First-principles data

Task: estimate the PBE+D3(BJ) result for NbSn2S5Se (P3m1).
Answer: atomic volume 21.6 Å³ per atom

Task: estimate the PET-OMAD-S (machine-learned potential) result for orthorhombic InGaSeTe (Fmmm, #69) (remark: without LO-TO splitting).
Answer: top zone-centre optical mode 245 1/cm

Q: What does r²SCAN give for RbOs2O6 beta-pyrochlore ((001) biaxial strain, ε = -2.25%)?
A: The theoretical band gap E_g is 0.00 eV.
When unstrained RbOs2O6 (Fd-3m) is measured, the band gap is 0 eV (a metal, no gap).

Q: What does PBE+D3(BJ) give for LaAgSeTe (R3m)?
A: The ΔE_f is -1.09 eV/atom.

Task: estimate the revTPSS result for hexagonal ordered Sn1.5Ge0.5C (P63mc, #186) ((0001) plane strained biaxially by -2.25%, remaining dimensions unchanged).
Answer: DOS near E_F (about ±0.4 eV) 0.259 states/eV per atom, strain energy E_s 12.85 meV atom⁻¹ and direction-averaged in-plane stress σ_ip (positive for tension) -4.472 GPa

Q: What does AM05 give for CuZn4 (C2/m) (+1% uniaxial strain along [100])?
A: The theoretical band gap E_g is 0.00 eV.

Task: estimate the GGA-PBE result for orthorhombic SnMoS5 (Pmn21, #31).
Answer: DOS near E_F (about ±0.4 eV) 0.378 states/eV per atom

Q: What does GFN1-xTB (tight binding) give for monoclinic Ge3Si2C (Cm, #8)?
A: The atomic volume is 20.3 Å³ per atom.

Q: What does GGA-PBE give for rhombohedral ScIn3B3 (R3m, #160)?
A: The theoretical band gap E_g is 0.00 eV.

Task: estimate the r²SCAN result for monoclinic In3Cu5O4 (Cm, #8) (external pressure of 3 GPa) (remark: doubtful).
Answer: DOS near E_F (about ±0.4 eV) 0.173 states/eV per atom

Q: What does GGA-PBE give for rhombohedral ordered GaSe0.5S0.5 (R3m, #160)?
A: The theoretical direct band gap is 1.137 eV.

Q: What does GGA-PBE give for hexagonal ordered Pd2Si0.5Ge0.5 (P-6m2, #187)?
A: The DOS near E_F (about ±0.2 eV) is 0.477 states/eV per atom.

Q: What does DFT-LDA give for orthorhombic HgSb (Pbca, #61)?
A: The DOS near E_F (about ±0.4 eV) is 0.154 states/eV per atom.

Q: What does PET-OMAD-S+D3(BJ) (machine-learned potential) give for orthorhombic Cs2Au2I3Cl3 (Fmm2, #42) (-3.6% uniaxial deformation along [001])?
A: The strain energy E_s is 5.990 meV atom⁻¹ and the σ_uniaxial (tensile > 0) is -1.768 GPa.

Q: What does GGA-PBE give for zincblende HfC (F-43m, #216) (under uniaxial strain of +3% in the [001] direction, other dimensions fixed) (remark: doubtful)?
A: The directionally averaged hole effective mass (harmonic mean) is 0.776 m_e.

Task: estimate the GGA-PBE result for Heusler TaRu2Al (external pressure of 5 GPa).
Answer: atomic volume 14.5 Å³ per atom

Task: estimate the r²SCAN+rVV10 result for HfSnSSe3 (P3m1).
Answer: directionally averaged hole effective mass (harmonic mean) 0.294 m_e

Task: estimate the DFT-LDA result for hexagonal CdAl3 (P-6m2, #187).
Answer: atomic volume 17.1 Å³ per atom

Task: estimate the SevenNet-l3i5 (machine-learned potential) result for Fe6CoPt (P4/mmm) (-2.4% uniaxial strain along [110]).
Answer: strain energy E_s 1.950 meV atom⁻¹ and σ_uniaxial (tensile > 0) -2.226 GPa

Q: What does DFT-LDA give for hexagonal InGaO3 ((11-20) biaxial strain, ε = -1.5%) (remark: doubtful)?
A: The directionally averaged hole effective mass (harmonic mean) is 1.528 m_e.

Task: estimate the GGA-PBEsol result for α-quartz SiO2 (P3221) (+3% uniaxial strain along [1-100], other dimensions held).
Answer: lowest optical phonon frequency at Γ (imaginary shown as negative) 105.8 1/cm, ⟨ε_∞⟩ 2.442 and orientationally averaged refractive index in the long-wavelength limit 1.563
In experiments on unstrained SiO2 (quartz, P3121), the refractive index is 1.544 (at 589 nm, birefringent). In experiments on unstrained SiO2 (α-quartz, P3121), the electronic permittivity is 2.4.

Task: estimate the DFT-LDA result for hexagonal TaNb2C3 (P-6m2, #187).
Answer: DOS near E_F (about ±0.2 eV) 0.785 states/eV per atom

Q: What does GGA-PBEsol give for rhombohedral MgRuO3 (R-3, #148)?
A: The mass per unit volume is 5.617 g/cm³, the avg. NN distance r_NN is 1.986 Å, the unit cell dimension a is 4.948 Å, the cell length c is 14.51 Å and the mean distance d_avg of the 6 nearest atoms from the Ru site is 1.997 Å.

Task: estimate the PBE+U result for monoclinic KNiV2O7 (P2/c, #13).
Answer: net magnetic moment μ 0.09 Bohr magnetons per atom